Ga2InNSb2 (space group P3m1)
functional: PET-OMat-S (machine-learned potential)
remark: without LO-TO splitting
maximum zone-center phonon frequency (no LO-TO splitting): 498 cm-1